First-principles data

Cu3Sn [I4/mmm], neutral Sn vacancy, 32-atom cell, Sn-rich / DFT (PBEsol) (remark: doubtful) / formation energy 1.20 eV